| Formula | Space group | Case | Theory | Remark | Result |
|---|---|---|---|---|---|
| Ga5MnLa3O14(10-11) surface | No. 150 | a half-occupied layer of Ga termination above 2 O, from the bulk band edges | DFT-HSE06 | - | E_vac − E_CBM 2.71 eV |
| RuSi4P4 | No. 1 | V_{Si} defect, site 1a at 0.84 0.97 0.69 | r2SCAN with HSE06 band edges | further charges may be stable | number of singly occupied orbitals in the +1 charge state 1; number of singly occupied orbitals in the 0 charge state 0.00; number of singly occupied orbitals in the -1 charge state 1; number of singly occupied orbitals in the -2 charge state 0.00; number of singly occupied orbitals in the -3 charge state 1 |
| CuGa0.5Fe0.5S2 | No. 122 | random alloy | DFT-HSE06 | - | calculated E_gap 1.69 eV |
| SrV2P4O14 | No. 2 | - | r2SCAN+U | - | V/N 12.3 A^3/atom |
| AlGaInSb3 | No. 44 | C_{Sb} defect, site 2b at 0 0.5 0.59 | DD-RSH-CAM | - | E(0/-1) - E_VBM 0.02 eV; E_CBM - E(0/-1) 1.02 eV |
| AgMg3Sr4(104) surface | No. 123 | AgMg3Sr4 termination above AgMg3Sr4 | DFT-r2SCAN | - | outward shift δz of outer Sr atoms with respect to mid-slab 0.00 Å; outward shift δz of outer Mg atoms with respect to mid-slab -0.12 Å; outward shift δz of outer Ag atoms with respect to mid-slab -0.36 Å |
| Mo0.75Sn0.25Ni3 | Pmmn | random alloy | DFT-r2SCAN | - | mean Mo–Ni NN distance 2.54 Å; mean Sn–Ni NN distance 2.61 Å |
| beta-SnSe | Cmcm | (010) surface, ending in Sn over Se | r2SCAN+rVV10 | - | cleavage energy 33.0 meV/Å^2; azimuthally averaged tensile surface stress -0.2 N/m |
| KN2H6Br | No. 15 | - | DFT-HSE06 | - | calculated energy band gap of an isolated layer 5.37 eV |
| scheelite-type AgTcO4 | I41/a | (101) surface, ending in Ag over O, from the bulk band edges | DFT-r2SCAN | - | E_vac − E_CBM 5.00 eV |
| Cd3MgTe4(110) surface | No. 215 | MgCdTe2 termination above Cd2Te2, from the bulk band edges | r2SCAN+rVV10 | - | ionization energy 5.67 eV |
| In3Au2AgY3(10-10) surface | No. 189 | YAgIn termination above In | DFT-r2SCAN | - | work function 3.94 eV |
| tetragonal double perovskite GaSr2SbO6 | - | N_{O} defect, site 4e at 0 0 0.25, in the growth that favours it most | r2SCAN with HSE06 band edges | - | E_f(q = +1, EF = E_VBM) 2.12 eV; E_f(q = 0, EF = E_VBM) 3.48 eV; E_f(q = -1, EF = E_VBM) 5.72 eV |
| orthorhombic Ru2Si3(100) surface | - | a half-occupied layer of Si termination above Si and Ru, from the bulk band edges | DFT-r2SCAN | - | ionization energy 4.92 eV |
| Zn5Se4S | R3m | Al on Zn's site, site 3a at 0 0 0.2 | DFT-HSE06 | - | E(+1/0) - E_VBM 2.43 eV; E_CBM - E(+1/0) 0.02 eV |
| wurtzite BN | - | C_{N} defect | r2SCAN with HSE06 band edges | - | number of singly occupied orbitals in the 0 charge state 1; number of singly occupied orbitals in the -1 charge state 0.00 |
| HfTe5 | No. 63 | - | r2SCAN+rVV10 | - | layer exfoliation energy 16.5 meV/Å^2; per-atom exfoliation energy 75 meV/atom; single-layer work function Φ 4.44 eV; layer thickness between outermost atomic planes 5.27 Å; interlayer distance in the bulk crystal 7.37 Å |
| Al3AgAs2Te2(001) surface | No. 115 | a half-occupied layer of Ag termination above Te | r2SCAN+rVV10 | - | γ_surf 0.49 J/m2 |
| olivine-type Mg2GeSe4 | - | Al_{Ge} defect | r2SCAN with HSE06 band edges | further charges may be stable | PL band width W(300 K) for electron capture by the 0 state 0.40 eV |
| AlPO4·2H2O(010) surface | No. 14 | H termination above O and OH, from the bulk band edges | DFT-HSE06 | - | ionization energy 8.71 eV |
| Zn3Mg2SeS4 | No. 119 | V_{Se} defect | DD-RSH-CAM | further charges may be stable | E(+2/0) - E_VBM 2.21 eV; E_CBM - E(+2/0) 2.05 eV; E(0/-1) - E_VBM 3.97 eV; E_CBM - E(0/-1) 0.28 eV |
| NiLa3Si3(011) surface | No. 44 | La termination above Si and Si | DFT-r2SCAN | - | work function 2.43 eV |
| TeOF2 | No. 4 | V_{F} defect, site 2a at 0.14 0.82 0.75, in the growth that favours it most | r2SCAN+rVV10 with HSE06 band edges | further charges may be stable | E_f(q = +1, EF = E_VBM) -2.55 eV |
| Ca3AlN3 | P21/c | Si on Al's site | r2SCAN with HSE06 band edges | further charges may be stable | E(+1/-1) - E_VBM 3.60 eV; E_CBM - E(+1/-1) 0.04 eV |